Calculated properties

We ran PBEsol at r2SCAN's lattice on C on Si's site next to Ga on Si's site in 4H-SiC (space group P63mc) (4H polytype, charge -1, Cs symmetry) and found that its average distance between the defect C atom and 3 neighboring C atoms is 1.648 Å.